{"formula": "a-SiCN:H (39 at.% H, Si36N22C28H54)", "case": "reaction Si-CH3 + HCl → Si-Cl + CH4 of one molecule with one Si-CH3 bond, at one 1.87 Å bond picked as typical, with the attacked Si bonded to 1 H and 3 C, and the leaving C to 3 H and 1 Si at angles of 105°, 113° and 114° to the bond", "xc": "r2SCAN+rVV10", "remark": "barely checked against measurements; the glass is a bond-switching model; probably about 0.2 eV too low, to judge by coupled cluster on molecules; the highest of 2 saddles; a higher saddle may lie on the way", "transition-state energy (relative to the free gas and the empty glass) [eV]": 0.99, "activation barrier (from the molecule's lowest state beside the bond) [eV]": 1.60}